DFT results

We ran DFT-PBEsol on rhombohedral Ge<sub>7</sub>Si<sub>5</sub>C<sub>2</sub> [No. 160] and found that its electronic DOS in a window of about ±0.4 eV centered on the Fermi energy is 0.127 states/eV per atom, its modulus of rigidity (Hill average) is 54.80 GPa, its VRH-averaged elastic modulus E is 136.6 GPa, its elastic constant C<sub>11</sub> is 153.1 GPa, its elastic constant C<sub>12</sub> is 54.39 GPa and its elastic constant C<sub>13</sub> is 45.51 GPa. We ran DFT-HSE06 on cubic TiCrMnAl [No. 216] (remark: doubtful) and found that its theoretical energy band gap is 0.0 eV.